Calculated properties

When V4WMn5 (space group P4/mmm) is calculated with r2SCAN meta-GGA, the permittivity at 633 nm (ε1) is 5.6 and the permittivity at 633 nm (ε2) is 19.
When Ni2AuSe4 (space group P-1) is calculated with r2SCAN meta-GGA, the permittivity at 633 nm (ε1) is -1.3 and the permittivity at 633 nm (ε2) is 13.